DFT results

SrFe2PAs in I4mm, Pb substituting for As, 1 in 5 by r2SCAN meta-GGA -> lattice constant a 3.876 Å, lattice constant c 11.68 Å, mean distance from the doped site to its 4 nearest neighbours 2.544 Å, change in volume per atom 2.443 %